DFT results

- Y3ScPt4Ag4 (Cm), +3.6% uniaxial strain along [100]: DFT-PBEsol mean atomic volume 19.4 Å3/atom
- ordered Mo$_{0.5}$W$_{0.5}$O$_{3}$ (P4mm), -0.8% uniaxial strain parallel to [110]: DFT-PBEsol mean atomic volume 13.9 Å3/atom